B3 (zinc blende) Al0.67Sc0.33N with compensating vacancy fractions of 4.17% on the cation site and 4.17% on the N site, cell and ions relaxed to zero stress, single Al30Sc16N46 SQS cell / r²SCAN+rVV10 / effective coordination number of Sc: 3.8 / mean bond length of Sc: 2.080 Å / effective coordination number of Al: 3.9 / mean bond length of Al: 1.896 Å / effective coordination number of N: 3.6 / mean bond length of N: 1.937 Å
antipolar orthorhombic Pbca HfO2 with cation fractions of 3.12% scandium and 3.12% niobium, cell and ions relaxed to zero stress, single Hf30ScNbO64 SQS cell / r²SCAN+rVV10 / effective coordination number of Sc: 6.8 / mean bond length of Sc: 2.165 Å / effective coordination number of Hf: 6.8 / mean bond length of Hf: 2.133 Å / effective coordination number of Nb: 6.7 / mean bond length of Nb: 2.050 Å
tetragonal (P42/nmc) phase of Hf0.5Zr0.5O2 doped with Sc on 18.8% of cation sites, with 4.69% of the O sites vacant for charge compensation, cell and ions relaxed to zero stress, single Hf13Zr13Sc6O61 SQS cell / r²SCAN+rVV10 (remark: the tetragonal cell is distorted, and is tetragonal only on average; nearer to cubic than to tetragonal) / effective coordination number of Sc: 6.5 / mean bond length of Sc: 2.161 Å / effective coordination number of Hf: 6.8 / mean bond length of Hf: 2.133 Å / effective coordination number of Zr: 6.8 / mean bond length of Zr: 2.154 Å
tetragonal (P42/nmc) Hf0.5Zr0.5O2 with Sc on 6.25% of the cation sites and compensating vacancies on 1.56% of the O sites, clamped to the polar phase's (001) plane at 0% biaxial strain, in its own lowest orientation, one quasi-random Hf15Zr15Sc2O63 cell / r²SCAN+rVV10 / effective coordination number of Sc: 6.1 / mean bond length of Sc: 2.146 Å / effective coordination number of Hf: 6.4 / mean bond length of Hf: 2.128 Å / effective coordination number of Zr: 6.5 / mean bond length of Zr: 2.152 Å
(Sc, Ta) co-doped monoclinic HfO2 (P21/c) with 12.5% Sc and 12.5% Ta on the cation sites, cell and ions relaxed to zero stress, single Hf24Sc4Ta4O64 SQS cell / r²SCAN+rVV10 / effective coordination number of Sc: 6.4 / mean bond length of Sc: 2.137 Å / effective coordination number of Hf: 6.7 / mean bond length of Hf: 2.122 Å / effective coordination number of Ta: 6.6 / mean bond length of Ta: 2.040 Å
ZrO2:Sc (Pca2₁, 6.25% cation-site substitution, 1.56% of O sites vacant for charge balance), epitaxially strained to the (111) plane of the polar phase at +1% biaxial strain, in its own lowest-energy orientation, single Zr30Sc2O63 SQS / r²SCAN+rVV10 / effective coordination number of Sc: 6.1 / mean bond length of Sc: 2.142 Å / effective coordination number of Zr: 6.6 / mean bond length of Zr: 2.147 Å / effective coordination number of O: 3.4 / mean bond length of O: 2.147 Å
scandium-doped ZrO2, monoclinic P21/c polymorph, 6.25% cation-site substitution, 1.56% of O sites vacant as compensation, cell and ions relaxed to zero stress, single Zr30Sc2O63 SQS cell / r²SCAN+rVV10 / effective coordination number of Sc: 6.2 / mean bond length of Sc: 2.129 Å / effective coordination number of Zr: 6.6 / mean bond length of Zr: 2.138 Å / effective coordination number of O: 3.4 / mean bond length of O: 2.139 Å
perovskite-phase CaTiO3 with 2 scandium substituted for titanium and 1 oxygen vacancy for every 8 formula units, most stable of the configurations tested, unstressed, P1 space group / r²SCAN+rVV10 (remark: not checked against measurements) / effective coordination number of Sc: 5.8 / largest displacement of Sc from its ideal site: 0.20 Å / mean bond length of Ti: 1.924 Å / shortest bond of Ti: 1.853 Å / effective coordination number of Ti: 5.4 / largest displacement of Ti from its ideal site: 0.25 Å
tetragonal (P42/nmc) ZrO2 with Sc on 12.5% of the cation sites and compensating vacancies on 3.12% of the O sites, stress-free, one quasi-random Zr28Sc4O62 cell / r²SCAN+rVV10 / effective coordination number of Sc: 6.3 / mean bond length of Sc: 2.152 Å / effective coordination number of Zr: 6.9 / mean bond length of Zr: 2.159 Å / effective coordination number of O: 3.5 / mean bond length of O: 2.159 Å
antipolar orthorhombic Pbca Hf0.5Zr0.5O2 with cation fractions of 3.12% scandium and 3.12% tantalum, cell and ions relaxed to zero stress, single Hf15Zr15ScTaO64 SQS cell / r²SCAN+rVV10 / effective coordination number of Sc: 6.8 / mean bond length of Sc: 2.167 Å / effective coordination number of Hf: 6.9 / mean bond length of Hf: 2.135 Å / effective coordination number of Zr: 6.8 / mean bond length of Zr: 2.146 Å
rutile-phase TiO2 containing 1 Sc and 1 Ta in place of Ti atoms per 8 formula units, lowest-energy arrangement identified, zero stress, space group Cm (No. 8) / r²SCAN+rVV10 (remark: not checked against measurements; functionals give different space groups) / effective coordination number of Sc: 6 / largest displacement of Sc from its ideal site: 0.00 Å / mean bond length of Ta: 1.979 Å / shortest bond of Ta: 1.964 Å / effective coordination number of Ta: 6 / largest displacement of Ta from its ideal site: 0.03 Å
rutile TiO2 with 2 Ti replaced by Sc and 1 oxygen vacancy in a supercell of 8 formula units, lowest-energy arrangement considered, (101) film with in-plane lattice parameters fixed to those of SnO2, SG P1 / r²SCAN+rVV10 (remark: not checked against measurements) / effective coordination number of Sc: 5.9 / largest displacement of Sc from its ideal site: 0.13 Å / largest displacement of O from its ideal site: 0.17 Å
perovskite polymorph of LaScO3, (111)-oriented film under 0% biaxial strain, Pnma phase / r²SCAN+rVV10 (remark: not checked against measurements; functionals give different space groups) / effective coordination number of Sc: 6 / largest displacement of Sc from its ideal site: 0.00 Å / largest displacement of O from its ideal site: 0.59 Å
(Sc, Nb) co-doped monoclinic ZrO2 (P21/c) with 12.5% Sc and 12.5% Nb on the cation sites, cell and ions relaxed to zero stress, single Zr24Sc4Nb4O64 SQS cell / r²SCAN+rVV10 / effective coordination number of Sc: 6.4 / mean bond length of Sc: 2.143 Å / effective coordination number of Zr: 6.7 / mean bond length of Zr: 2.137 Å / effective coordination number of Nb: 6.4 / mean bond length of Nb: 2.040 Å
(Sc, Nb) co-doped monoclinic Hf0.5Zr0.5O2 (P21/c) with 12.5% Sc and 12.5% Nb on the cation sites, cell and ions relaxed to zero stress, single Hf12Zr12Sc4Nb4O64 SQS cell / r²SCAN+rVV10 / effective coordination number of Sc: 6.4 / mean bond length of Sc: 2.140 Å / effective coordination number of Hf: 6.7 / mean bond length of Hf: 2.125 Å / effective coordination number of Zr: 6.7 / mean bond length of Zr: 2.134 Å
HfO2:Sc (Pca2₁, 6.25% cation-site substitution, 1.56% of O sites vacant for charge balance), (001) growth plane, -2% biaxial strain, disorder represented by a single quasi-random Hf30Sc2O63 supercell / r²SCAN+rVV10 / effective coordination number of Sc: 6.3 / mean bond length of Sc: 2.117 Å / effective coordination number of Hf: 6.7 / mean bond length of Hf: 2.112 Å / effective coordination number of O: 3.4 / mean bond length of O: 2.111 Å
Sc/V co-doped tetragonal ZrO2 (P42/nmc) with 3.12% Sc and 3.12% V on the cation sites, cell and ions relaxed to zero stress, single Zr30ScVO64 SQS cell / r²SCAN+rVV10 / effective coordination number of Sc: 6.7 / mean bond length of Sc: 2.176 Å / effective coordination number of Zr: 6.7 / mean bond length of Zr: 2.152 Å / effective coordination number of V: 4.0 / mean bond length of V: 1.741 Å
HfO2:Sc,F (Pbcn, Sc cation fraction 6.25%, F anion fraction 3.12%), cell and ions relaxed to zero stress, single Hf30Sc2O62F2 SQS cell / r²SCAN+rVV10 / effective coordination number of Sc: 5.9 / mean bond length of Sc: 2.093 Å / effective coordination number of Hf: 5.8 / mean bond length of Hf: 2.079 Å / effective coordination number of O: 2.9 / mean bond length of O: 2.077 Å
perovskite-phase SrTiO3 with 2 scandium substituted for titanium and 1 oxygen vacancy for every 4 formula units, lowest-energy arrangement identified, zero stress, space group Cm (No. 8) / r²SCAN+rVV10 (remark: not checked against measurements) / effective coordination number of Sc: 5.2 / largest displacement of Sc from its ideal site: 0.26 Å / mean bond length of Ti: 1.905 Å / shortest bond of Ti: 1.804 Å / effective coordination number of Ti: 5 / largest displacement of Ti from its ideal site: 0.19 Å
zinc blende Al0.67Sc0.33N doped with Hf on 18.8% of cation sites, charge-compensated by cation vacancies on 6.25% of cation sites, cell and ions relaxed to zero stress, single Al20Sc16Hf9N48 SQS cell / r²SCAN+rVV10 / effective coordination number of Sc: 3.9 / mean bond length of Sc: 2.084 Å / effective coordination number of Al: 4.0 / mean bond length of Al: 1.915 Å / effective coordination number of Hf: 4.1 / mean bond length of Hf: 2.061 Å
tetragonal (P42/nmc) ZrO2 doped with Sc on 6.25% of the cation sites, with compensating vacancies on 1.56% and uncompensated vacancies on 1.56% of the O sites, cell and ions relaxed to zero stress, single Zr30Sc2O62 SQS cell / r²SCAN+rVV10 / effective coordination number of Sc: 6.3 / mean bond length of Sc: 2.147 Å / effective coordination number of Zr: 6.6 / mean bond length of Zr: 2.155 Å / effective coordination number of O: 3.4 / mean bond length of O: 2.155 Å
P21/c ZrO2 co-doped with 6.25% Sc on the cation sublattice and 3.12% F on the anion sublattice, cell and ions relaxed to zero stress, single Zr30Sc2O62F2 SQS cell / r²SCAN+rVV10 / effective coordination number of Sc: 6.8 / mean bond length of Sc: 2.147 Å / effective coordination number of Zr: 6.7 / mean bond length of Zr: 2.141 Å / effective coordination number of O: 3.5 / mean bond length of O: 2.141 Å
Hf0.5Zr0.5O2, antipolar o-phase (Pbca), Sc on 6.25% of cation sites, 1.56% of O sites vacant for charge compensation and another 3.12% of O sites vacant without compensation, cell and ions relaxed to zero stress, single Hf15Zr15Sc2O61 SQS cell / r²SCAN+rVV10 / effective coordination number of Sc: 5.9 / mean bond length of Sc: 2.132 Å / effective coordination number of Hf: 6.7 / mean bond length of Hf: 2.129 Å / effective coordination number of Zr: 6.4 / mean bond length of Zr: 2.140 Å
Sc/W co-doped tetragonal Hf0.5Zr0.5O2 (P42/nmc) with 6.25% Sc and 3.12% W on the cation sites, cell and ions relaxed to zero stress, single Zr15Hf14Sc2WO64 SQS cell / r²SCAN+rVV10 / effective coordination number of Sc: 6.4 / mean bond length of Sc: 2.157 Å / effective coordination number of Hf: 6.5 / mean bond length of Hf: 2.135 Å / effective coordination number of Zr: 6.7 / mean bond length of Zr: 2.153 Å
HfO2:(Sc,Nb) in the polar Pca2₁ phase, on 6.25% and 6.25% of cation sites respectively, cell and ions relaxed to zero stress, single Hf28Sc2Nb2O64 SQS cell / r²SCAN+rVV10 / effective coordination number of Sc: 6.6 / mean bond length of Sc: 2.153 Å / effective coordination number of Hf: 6.8 / mean bond length of Hf: 2.129 Å / effective coordination number of Nb: 6.6 / mean bond length of Nb: 2.044 Å
rutile TiO2 with 2 Ti replaced by Sc and 1 oxygen vacancy in a supercell of 8 formula units, epitaxial (110) film at 0% biaxial strain, lowest in energy of the configurations tested, Imm2 / r²SCAN+rVV10 (remark: not checked against measurements; for one orientation of the dopants) / effective coordination number of Sc: 6 / largest displacement of Sc from its ideal site: 0.10 Å / largest displacement of O from its ideal site: 0.16 Å
perovskite polymorph of GdScO3, biaxially strained (001) film, ε = -3%, space group P21/m / r²SCAN+rVV10 (remark: not checked against measurements) / effective coordination number of Sc: 5.9 / largest displacement of Sc from its ideal site: 0.00 Å / largest displacement of O from its ideal site: 0.74 Å
scandium- and chlorine-doped TiO2 anatase (1 Sc in place of titanium and 1 Cl in place of oxygen in 8 formula units), most stable of the configurations tested, unstressed, P1 space group / r²SCAN+rVV10 (remark: not checked against measurements; functionals give different space groups) / effective coordination number of Sc: 5.8 / largest displacement of Sc from its ideal site: 0.13 Å / largest displacement of O from its ideal site: 0.34 Å / largest displacement of Cl from its ideal site: 0.86 Å
rutile TiO2 with 2 Sc for Ti and 2 interstitial Li in 8 formula units, lowest arrangement found, stress-free, space group C2 / r²SCAN+rVV10 (remark: not checked against measurements) / effective coordination number of Sc: 5.9 / largest displacement of Sc from its ideal site: 0.08 Å / largest displacement of O from its ideal site: 0.19 Å / mean bond length of Li: 1.906 Å / shortest bond of Li: 1.825 Å / effective coordination number of Li: 4.3
GaN:Sc (layered hexagonal, planarity enforced, 41.7% of all cation sites, alternate (0001) planes doped), σ = 0, Ga28Sc20N48 supercell / r²SCAN+rVV10 / effective coordination number of Sc: 4.6 / mean bond length of Sc: 2.096 Å / effective coordination number of Ga: 4.5 / mean bond length of Ga: 2.061 Å / effective coordination number of N: 4.5 / mean bond length of N: 2.074 Å